Calculated properties

With B3LYP-D4/C-PCM, we obtain for the second transition state in the aqueous cleavage of the Si-O bond of Si(OSiH3)3-OH (a cluster model of SiO2) by acetic acid (3 further explicit waters, etchant at 1 mol/L, associative path; at this point: Si-O breaks) an interatomic distance r(Si-O) for the bond to the departing group of 2.305 Å and an imaginary-mode frequency νi (magnitude) of 112 cm⁻¹. Calculations on the reactant complex of the gas-phase reaction Si(CH3)3(OCH3) + Si(OH)3(Si(OH)3) → Si(CH3)3(Si(OH)3) + Si(OH)3(OCH3) (singlet; second reactant: a molecular model of an oxygen vacancy, which is an Si-Si bond; surface modeled: silica) with ωB97X-D3(BJ) yield a Si–O distance (bond broken in the reaction) of 1.69 Å, a Si-O Mayer bond order (bond broken by the reaction) of 0.90, a scissile Si–Si bond distance of 2.33 Å, a Mayer bond order of the breaking Si–Si bond of 0.89, a silicon–silicon distance for the bond formed by the reaction of 4.39 Å and a MBO(Si–Si) for the bond made in the reaction of 0.00. With B3LYP-D4/C-PCM, we obtain for the fourth intermediate in the aqueous cleavage of the Si-O bond of SiF3-OAs(OH)2 (a cluster model of arsenic-doped oxide) by HF (3 further explicit waters, etchant at 1 mol/L, associative path; at this point: adduct) (remark: a structure keeps a stray imaginary mode) an interatomic distance r(Si-O) for the bond to the departing group of 1.921 Å. With B3LYP-D4/C-PCM, we obtain for the first transition state in the aqueous cleavage of the Si-O bond of Si(OH)3-OAl(OH)2(H2O) (a cluster model of a silicate of Al) by H3PO4 (3 further explicit waters, etchant at 1 mol/L, associative path; at this point: Si-O forms and 2 H transfers) an interatomic distance r(Si-O) for the bond to the departing group of 1.636 Å, an imaginary-mode frequency νi (magnitude) of 135 cm⁻¹, a length of the forming Si–O bond of 2.121 Å and a forming bond–leaving group bond angle of 89 degrees. Calculations on the first intermediate (IM1) of the aqueous Si(OH)₃-OSiH₃ + H₃PO₄ reaction (Si–O cleavage, SiO₂ cluster model) (3 further explicit waters, etchant at 1 mol/L, associative path; at this point: adduct) with B3LYP-D4/C-PCM yield an interatomic distance r(Si-O) for the bond to the departing group of 1.710 Å. Calculations on the second intermediate in the aqueous cleavage of the Si-O bond of SiF3-OAs(OH)2 (a cluster model of arsenic-doped oxide) by HF (3 further explicit waters, etchant at 1 mol/L, associative path; at this point: adduct) with B3LYP-D4/C-PCM yield an interatomic distance r(Si-O) for the bond to the departing group of 1.773 Å. With B3LYP-D4/C-PCM, we obtain for the first transition state in the aqueous cleavage of the Si-O bond of SiH3-OSiH3 (a cluster model of hydrogen silsesquioxane) by water (3 further explicit waters, in pure water, associative path; at this point: Si-O forms and 2 H transfers) an interatomic distance r(Si-O) for the bond to the departing group of 1.861 Å, an imaginary-mode frequency νi (magnitude) of 298 cm⁻¹, a length of the forming Si–O bond of 1.847 Å and a forming bond–leaving group bond angle of 173 degrees. With ωB97X-D3(BJ), we obtain for gaseous Si(OEt)3 (name: triethoxosilicon) a Si–O distance (center to ligand) of 1.643 Å, a minimum bond angle θ(O–Si–O) of 108 degrees and a maximum bond angle θ(O-Si-O) of 109 degrees. With B3LYP-D4/C-PCM, we obtain for the transition state in the aqueous cleavage of the Si-O bond of Si(OSiH3)2(CH3)-OSiH3 (a cluster model of a low-k organosilicate) by HCl (3 further explicit waters, etchant at 1 mol/L, its parts already together, direct path with no adduct; at this point: Si-Cl forms, Si-O breaks and 2 H transfers) an interatomic distance r(Si-O) for the bond to the departing group of 2.198 Å, an imaginary-mode frequency νi (magnitude) of 98 cm⁻¹, a length of the forming Si–Cl bond of 2.247 Å and a forming bond–leaving group bond angle of 177 degrees. With B3LYP-D4/C-PCM, we obtain for the first intermediate in the aqueous cleavage of the Si-O bond of Si(OSiH3)2(OH)-OSiH3 (a cluster model of SiO2) by water (3 further explicit waters, in pure water, associative path; at this point: adduct) an interatomic distance r(Si-O) for the bond to the departing group of 1.658 Å. Calculations on the second intermediate in the aqueous cleavage of the Si-O bond of Si(OH)3-OHf(OH)3 (a cluster model of a silicate of Hf) by acid hydrolysis with H3O⁺ (3 further explicit waters, etchant at 1 mol/L, associative path; at this point: adduct) with B3LYP-D4/C-PCM yield an interatomic distance r(Si-O) for the bond to the departing group of 1.852 Å. With B3LYP-D4/C-PCM, we obtain for the third transition state in the aqueous cleavage of the Si-O bond of SiF3-OSi(OH)3 (a cluster model of SiO2) by two HF (3 further explicit waters, etchant at 1 mol/L, its parts already together, associative path; at this point: H transfer) an interatomic distance r(Si-O) for the bond to the departing group of 1.885 Å and an imaginary-mode frequency νi (magnitude) of 492 cm⁻¹. With B3LYP-D4/C-PCM, we obtain for TS1 for Si–O bond cleavage in Si(OH)₂F-OSiH₃ (SiO₂ cluster model) by aqueous H₂F₃⁻ (3 further explicit waters, etchant at 1 mol/L, associative path; at this point: Si-F forms) an interatomic distance r(Si-O) for the bond to the departing group of 1.629 Å, an imaginary-mode frequency νi (magnitude) of 187 cm⁻¹, a length of the forming Si–F bond of 2.261 Å and a forming bond–leaving group bond angle of 81 degrees. Calculations on the transition state of the gas-phase reaction CH3C(O)OH + Si(OH)3(Si(OH)3) → SiH(OH)3 + Si(OH)3(OC(O)(CH3)) (singlet path; second reactant: a molecular model of an oxygen vacancy, which is an Si-Si bond; surface modeled: silica) with ωB97X-D3(BJ) yield a length of the forming Si–O bond of 1.80 Å and a forming-bond Si-O Mayer BO of 0.73. With B3LYP-D4/C-PCM, we obtain for the fourth transition state in the aqueous cleavage of the Si-O bond of Si(OH)F2-OSiH3 (a cluster model of SiO2) by NH2OH (by its O) (3 further explicit waters, etchant at 1 mol/L, associative path; at this point: Si-O breaks) an interatomic distance r(Si-O) for the bond to the departing group of 2.312 Å and an imaginary-mode frequency νi (magnitude) of 88 cm⁻¹. Calculations on the first transition state in the aqueous cleavage of the Si-O bond of Si(OH)2-O in the ring Si(OH)2O(Si(OH)2O)3 (a cluster model of SiO2) by HF (3 further explicit waters, etchant at 1 mol/L, associative path; at this point: Si-F forms and H transfer) with B3LYP-D4/C-PCM yield an interatomic distance r(Si-O) for the bond to the departing group of 1.638 Å, an imaginary-mode frequency νi (magnitude) of 193 cm⁻¹, a length of the forming Si–F bond of 2.203 Å and a forming bond–leaving group bond angle of 84 degrees. With B3LYP-D4/C-PCM, we obtain for the third intermediate in the aqueous cleavage of the Si-O bond of SiF3-OSiF3 (a cluster model of SiO2) by HF2⁻ (3 further explicit waters, etchant at 1 mol/L, associative path; at this point: adduct) an interatomic distance r(Si-O) for the bond to the departing group of 1.667 Å. With B3LYP-D4/C-PCM, we obtain for the third transition state in the aqueous cleavage of the Si-O bond of SiF2-O in the ring SiF2O(SiH2O)2 (a cluster model of strained SiO2) by HF2⁻ (3 further explicit waters, etchant at 1 mol/L, associative path; at this point: 2 H transfers) an interatomic distance r(Si-O) for the bond to the departing group of 1.893 Å and an imaginary-mode frequency νi (magnitude) of 540 cm⁻¹. With B3LYP-D4/C-PCM, we obtain for the first intermediate in the aqueous cleavage of the Si-O bond of Si(OSiH3)F2-OSiH3 (a cluster model of SiO2) by water (3 further explicit waters, in pure water, associative path; at this point: adduct) an interatomic distance r(Si-O) for the bond to the departing group of 1.644 Å. Calculations on the transition state in the aqueous cleavage of the Si-O bond of Si(CH3)3-OSi(OH)3 (a cluster model of a silylated oxide or low-k film) by water (helped by NH4⁺) (3 further explicit waters, etchant at 1 mol/L, direct path with no adduct; at this point: Si-O forms, Si-O breaks and 2 H transfers) with B3LYP-D4/C-PCM yield an interatomic distance r(Si-O) for the bond to the departing group of 2.396 Å, an imaginary-mode frequency νi (magnitude) of 100 cm⁻¹, a length of the forming Si–O bond of 1.896 Å and a forming bond–leaving group bond angle of 174 degrees. With B3LYP-D4/C-PCM, we obtain for the fourth transition state in the aqueous cleavage of the Si-O bond of SiF3-OSi(OH)3 (a cluster model of SiO2) by HF with HCl (3 further explicit waters, etchant at 1 mol/L, its parts already together, associative path; at this point: Si-O breaks) an interatomic distance r(Si-O) for the bond to the departing group of 3.157 Å and an imaginary-mode frequency νi (magnitude) of 44 cm⁻¹. Calculations on the first intermediate in the aqueous cleavage of the Si-O bond of Si(OH)2-O in the ring Si(OH)2O(SiH2O)3 (a cluster model of SiO2) by H3PO4 (3 further explicit waters, etchant at 1 mol/L, associative path; at this point: adduct) with B3LYP-D4/C-PCM yield an interatomic distance r(Si-O) for the bond to the departing group of 1.689 Å. Calculations on the reactant complex of the gas-phase reaction Al(CH3CH(CH3)O)(CH3)2 + cyclo[OSiH2OSiH2OSiH2OSiH2] → Al(OSiH2OSiH2OSiH2OSiH2OCH(CH3)2)(CH3)2 (singlet; second reactant: a molecular model of a siloxane ring of four Si; surface modeled: silica) with ωB97X-D3(BJ) yield a Si-O bond distance (bond that forms during the reaction) of 2.89 Å and a Si-O Mayer bond order (bond formed by the reaction) of 0.04. Calculations on the sixth transition state in the aqueous cleavage of the Si-O bond of SiF3-OAs(OH)2 (a cluster model of arsenic-doped oxide) by HF2⁻ (3 further explicit waters, etchant at 1 mol/L, associative path; at this point: Si-O breaks) with B3LYP-D4/C-PCM yield an interatomic distance r(Si-O) for the bond to the departing group of 3.133 Å and an imaginary-mode frequency νi (magnitude) of 57 cm⁻¹.